Calculated properties

Crystal, Theory, Remark, Result
P monomer on Zn(0001), transition-state theory on RPBE, "the same calculation in r2SCAN+rVV10 missed its lab check on barriers; the prefactor is assumed, and may be tenfold off", hopping rate per path in the easiest direction at 25 °C 9.9e+06 s⁻¹; hopping rate per path in the easiest direction at 100 °C 1.8e+08 s⁻¹; hopping rate per path in the easiest direction at 250 °C 5.4e+09 s⁻¹; hopping rate per path in the easiest direction at 400 °C 3.8e+10 s⁻¹
Mn monomer on Al(100), transition-state theory on RPBE with r2SCAN+rVV10's prefactor, the same calculation in r2SCAN+rVV10 missed its lab check on barriers, hopping rate per path in the easiest direction at 25 °C 0.024 s⁻¹; hopping rate per path in the easiest direction at 100 °C 19 s⁻¹; hopping rate per path in the easiest direction at 250 °C 38000 s⁻¹; hopping rate per path in the easiest direction at 400 °C 2.5e+06 s⁻¹
"isolated C adatom on the clean (010) surface of NiSi (space group Pnma, shortest axis b)", transition-state theory on RPBE with r2SCAN+rVV10's prefactor, "the same calculation in r2SCAN+rVV10 missed its lab check on barriers; probably depends on the cell's size; the thin slab distorts; the surface is metastable, as it has a lower form", hopping rate per path in the easiest direction at 25 °C 0.10 s⁻¹; hopping rate per path in the easiest direction at 100 °C 72 s⁻¹; hopping rate per path in the easiest direction at 250 °C 130000 s⁻¹; hopping rate per path in the easiest direction at 400 °C 8.9e+06 s⁻¹
lone zirconium adatom on a hexagonal BN monolayer, transition-state theory on HSE06//r2SCAN+rVV10 with r2SCAN+rVV10's prefactor, the same calculation in r2SCAN+rVV10 missed its lab check on barriers, hopping rate per path in the easiest direction at 25 °C 4.7e+08 s⁻¹; hopping rate per path in the easiest direction at 100 °C 2.7e+09 s⁻¹; hopping rate per path in the easiest direction at 250 °C 2e+10 s⁻¹; hopping rate per path in the easiest direction at 400 °C 6.1e+10 s⁻¹
isolated Co adatom on Ru(0001) with 25% Ge in the top layer, transition-state theory on r2SCAN+rVV10 with PBEsol's prefactor, not checked against measurements; the slab's magnetism may be an artefact; the added element's arrangement is assumed, hopping rate per path in the easiest direction at 25 °C 2.2e+07 s⁻¹; hopping rate per path in the easiest direction at 100 °C 2.4e+08 s⁻¹; hopping rate per path in the easiest direction at 250 °C 3.7e+09 s⁻¹; hopping rate per path in the easiest direction at 400 °C 1.7e+10 s⁻¹
one adsorbed V atom on an Rh(110) substrate, transition-state theory on PBEsol, "the same calculation in r2SCAN+rVV10 missed its lab check on barriers; the adatom is metastable, as it's lower once it enters or rearranges the surface; functionals disagree on its spin; only a scale, as the barrier is under 3 kT", hopping rate per path in the easiest direction at 400 °C 1.2e+11 s⁻¹
Sn adatom/4H-SiC(0001):H (one H on each outermost Si), transition-state theory on PBEsol with r2SCAN+rVV10's prefactor, the same calculation in r2SCAN+rVV10 missed its lab check on barriers, hopping rate per path in the easiest direction at 25 °C 8.1e+09 s⁻¹; hopping rate per path in the easiest direction at 100 °C 1.9e+10 s⁻¹
isolated Ru adatom on Pt(111) under 3% biaxial compressive strain, transition-state theory on r2SCAN+rVV10, not checked against measurements, hopping rate per path in the easiest direction at 25 °C 9.8e+09 s⁻¹; hopping rate per path in the easiest direction at 100 °C 3e+10 s⁻¹; hopping rate per path in the easiest direction at 250 °C 1.1e+11 s⁻¹
a single H adatom on monolayer 1T-HfSe2, transition-state theory on HSE06//r2SCAN+rVV10 with r2SCAN+rVV10's prefactor, the same calculation in r2SCAN+rVV10 missed its lab check on barriers; the program warned about an electronic state; may depend on the cell and k-mesh, hopping rate per path in the easiest direction at 25 °C 2.5e+09 s⁻¹; hopping rate per path in the easiest direction at 100 °C 1.3e+10 s⁻¹; hopping rate per path in the easiest direction at 250 °C 8.6e+10 s⁻¹; hopping rate per path in the easiest direction at 400 °C 2.5e+11 s⁻¹
O monomer on Ag(100), transition-state theory on PBEsol with r2SCAN+rVV10's prefactor, the same calculation in r2SCAN+rVV10 missed its lab check on barriers, hopping rate per path in the easiest direction at 25 °C 0.95 s⁻¹; hopping rate per path in the easiest direction at 100 °C 330 s⁻¹; hopping rate per path in the easiest direction at 250 °C 260000 s⁻¹; hopping rate per path in the easiest direction at 400 °C 1.1e+07 s⁻¹
"single Ga_ad on clean W2N(001) (β-Mo2N type, tetragonal)", transition-state theory on RPBE with rev-vdW-DF2's prefactor, "the same calculation in r2SCAN+rVV10 missed its lab check on barriers; the surface is metastable, as it has a lower form", hopping rate per path in the easiest direction at 25 °C 0.038 s⁻¹; hopping rate per path in the easiest direction at 100 °C 27 s⁻¹; hopping rate per path in the easiest direction at 250 °C 48000 s⁻¹; hopping rate per path in the easiest direction at 400 °C 3e+06 s⁻¹
Pb monomer on Ta(110), transition-state theory on PBEsol with r2SCAN+rVV10's prefactor, "the same calculation in r2SCAN+rVV10 missed its lab check on barriers; only a scale, as the barrier is under 3 kT", hopping rate per path in the easiest direction at 400 °C 4.8e+10 s⁻¹
Sn monomer on Au(111), transition-state theory on r2SCAN+rVV10, this method missed its lab check on barriers, hopping rate per path in the easiest direction at 25 °C 1.5e+10 s⁻¹; hopping rate per path in the easiest direction at 100 °C 3.9e+10 s⁻¹
a single Mn adatom on Mo(110) under 1.5% of biaxial compression, transition-state theory on r2SCAN+rVV10, not checked against measurements, hopping rate per path in the easiest direction at 25 °C 7e+07 s⁻¹; hopping rate per path in the easiest direction at 100 °C 5.6e+08 s⁻¹; hopping rate per path in the easiest direction at 250 °C 6e+09 s⁻¹; hopping rate per path in the easiest direction at 400 °C 2.2e+10 s⁻¹
single Zn adatom on uncoated TiC(100), transition-state theory on r2SCAN+rVV10, "this method missed its lab check on barriers; the prefactor is assumed, and may be tenfold off; only a scale, as the barrier is under 3 kT", hopping rate per path in the easiest direction at 25 °C 5.1e+11 s⁻¹; hopping rate per path in the easiest direction at 100 °C 1.1e+12 s⁻¹; hopping rate per path in the easiest direction at 250 °C 2.6e+12 s⁻¹; hopping rate per path in the easiest direction at 400 °C 4.7e+12 s⁻¹
a single Sb adatom on monolayer 1T-PtS2, transition-state theory on PBEsol, "the same calculation in r2SCAN+rVV10 missed its lab check on barriers; functionals disagree on its spin; the prefactor is assumed, and may be tenfold off; only a scale, as the barrier is under 3 kT", hopping rate per path in the easiest direction at 100 °C 4.9e+11 s⁻¹; hopping rate per path in the easiest direction at 250 °C 1.5e+12 s⁻¹; hopping rate per path in the easiest direction at 400 °C 3e+12 s⁻¹